## FePb2C6N6 (P-3, no. 147), 2D form, 2 layers
LDA+U results
conduction band minimum below the vacuum level: 1.3 eV

## MgPbS2 (R-3m, no. 166), (11-20)-oriented surface, 3.9 Å film
DFT-PBEsol results
conduction band minimum below the vacuum level: 2.7 eV